Computed values

crystal	case	method	remark	result
solid phase of BiBr$_3$	molecular crystal, space group P21/c, 4 formula units per primitive cell	PBE0-D4//rev-vdW-DF2	the same calculation in rev-vdW-DF2 missed its lab check on differences between like compounds; the crystal's bond lengths may be wrong, to judge by measurements; the molecule's bonding changes as it leaves the crystal	electronic sublimation energy (no vibrational corrections) 135.4 kJ/mol; heat of sublimation at 298 K 130.6 kJ/mol; dispersion component (D4) of the static energy of sublimation 99.0 kJ/mol
sublimation 1/2 Zn2(C8H18NO)2(Et)2(s) → ZnC10H23NO(g) (C8H18NO has SMILES CC(CC(C)(C)[O-])N(C)C)	molecular crystal, space group P-1, 1 formula unit per primitive cell	r2SCAN-D4//rev-vdW-DF2	the same calculation in rev-vdW-DF2 missed its lab check on differences between like compounds	electronic sublimation energy (no vibrational corrections) 152.8 kJ/mol; heat of sublimation at 298 K 149.0 kJ/mol
solid Hf(C16H36N4P2)(Me)2 (C16H36N4P2 has SMILES CC(C)(C)[N-]P1N(C(C)(C)C)P([N-]C(C)(C)C)N1C(C)(C)C)	molecular crystal, space group P212121, 4 formula units per primitive cell, an ordered model of a disordered crystal	rev-vdW-DF2	this method missed its lab check on differences between like compounds; this functional's sublimation energies depend on the pseudopotentials	electronic sublimation energy (no vibrational corrections) 129.9 kJ/mol; enthalpy of sublimation at 298 K, estimated as the static sublimation energy minus 2RT 125.0 kJ/mol; energy cost of breaking up the lattice into free molecules without geometry relaxation 132.5 kJ/mol; conformational energy change from the in-crystal to the relaxed gas-phase geometry -2.6 kJ/mol
sublimation Zn4(C6H10NO2)4(Me)4(s) → Zn4(C6H10NO2)4(Me)4(g) (C6H10NO2 has SMILES O=C([O-])N1CCCCC1)	molecular crystal, space group P42/n, 2 formula units per primitive cell	r2SCAN-D4//rev-vdW-DF2	the same calculation in rev-vdW-DF2 missed its lab check on differences between like compounds	electronic sublimation energy (no vibrational corrections) 179.4 kJ/mol; enthalpy of sublimation at 298 K, estimated as the static sublimation energy minus 2RT 174.4 kJ/mol; dispersion component (D4) of the static energy of sublimation 118.9 kJ/mol
solid Ti(C4H12AsClN2)(NMe2)Cl3 (C4H12AsClN2 has SMILES CN(C)[As](Cl)N(C)C)	molecular crystal, space group P21/c, 4 formula units per primitive cell	PBE0-D4//rev-vdW-DF2	the same calculation in rev-vdW-DF2 missed its lab check on differences between like compounds	electronic sublimation energy (no vibrational corrections) 116.8 kJ/mol; enthalpy of sublimation at 298 K, estimated as the static sublimation energy minus 2RT 111.9 kJ/mol; dispersion component (D4) of the static energy of sublimation 111.6 kJ/mol
solid Ta(acac)(OEt)4	molecular crystal, space group P21/c, 4 formula units per primitive cell	r2SCAN+rVV10//rev-vdW-DF2	the same calculation in rev-vdW-DF2 missed its lab check on differences between like compounds	electronic sublimation energy (no vibrational corrections) 139.2 kJ/mol; enthalpy of sublimation at 298 K, estimated as the static sublimation energy minus 2RT 134.2 kJ/mol
solid Bi(iPr)3	molecular crystal, space group Pc, 2 formula units per primitive cell	PBE0-D4//rev-vdW-DF2	the same calculation in rev-vdW-DF2 missed its lab check on differences between like compounds	electronic sublimation energy (no vibrational corrections) 74.6 kJ/mol; enthalpy of sublimation at 298 K, estimated as the static sublimation energy minus 2RT 69.6 kJ/mol; dispersion component (D4) of the static energy of sublimation 87.9 kJ/mol
the sublimation 1/2 Rh2(cod)2Cl2(s) → RhC8ClH12(g)	molecular crystal, space group P21/c, 4 formula units per primitive cell	rev-vdW-DF2	this method missed its lab check on differences between like compounds; this functional's sublimation energies depend on the pseudopotentials	electronic sublimation energy (no vibrational corrections) 182.0 kJ/mol; enthalpy of sublimation at 298 K, estimated as the static sublimation energy minus 2RT 177.0 kJ/mol